Simulation summary

1. SrLaAgTe3 [Cmcm]: r2SCAN and r2SCAN+rVV10 optical dielectric constant 7.68, ionic dielectric constant 7.93, index of refraction 2.77, linear birefringence 0.092, sub-bandgap reflectance 0.221, electronic part of the polarisability (αel) 32.3 Å³ per formula unit